DFT results

Q: What does DFT (PBE) give for a freestanding sheet of gallium nitride?
A: The heat of formation is -0.1 eV per atom.